DFT results

monoclinic HfO2 (P2_1/c), Rh_i defect, charge 0, spin 1/2, about C1 symmetry, nucleus: Hf with 7 O at 2.04 to 2.24 Å, 4.05 Å from the atom with the most spin by PBEsol on HSE06 geometries (remark: this charge is never the stable one) => net spin on the atom (in its Voronoi cell) 0.008 electrons